Simulation summary

At the HSE06 (relaxed in HSE06) level, a single N-for-O substitution in an amorphous InGaZnO4 model obtained by cooling at 270 K ps⁻¹ (O site, original bond lengths 1.84 Å (Ga), 2.05 Å (Zn), 2.14 Å (In), 2.18 Å (Zn)) (remark: a learned potential made the glass; not checked against measurements, and a related check on crystals missed; one site in one model) shows a transition level below conduction band (+1/0) of 1.37 eV, a transition level below conduction band (0/-1) of 1.16 eV, a transition level above valence band (+1/-1) of 1.17 eV, a transition level above valence band (+1/0) of 1.06 eV and a transition level above valence band (0/-1) of 1.27 eV.